crystal & space group & case & functional & remark & isotropic hyperfine coupling constant of ¹⁷⁷Hf [MHz] & ¹⁷⁷Hf dipolar HFC A$_{dip}$ (A∥ = A$_{iso}$ + 2A_dip) [MHz] \\
\hline
HfO2 & Pca21 & Al on Hf's site next to Ti on Hf's site, charge 0, spin 1/2, about C1 symmetry, nucleus: Hf with 7 O at 2.05 to 2.29 Å, 3.57 Å from the atom with the most spin & DD-PBE0 on HSE06 geometries & a lower, rearranged state exists; the electron may be partly the host's own; the isotropic part lacks core polarization & -7.67 & 0.36 \\